Computed values

compound	theory	new Al–Br bond length in the first product [Å]	Mayer bond order (MBO) of the newly formed Al–Br bond in the first product	first product's Hirshfeld charge on aluminum [e]	length of the newly formed H–C bond in the second product [Å]	Mayer bond index for the H-C bond formed in the second product
Al(C₂H₅)₃ + HBr → Al(C₂H₅)₂Br + C₂H₆ (gas-phase protonolysis)	ωB97X-D3(BJ)	2.27	1.12	0.54	1.10	0.98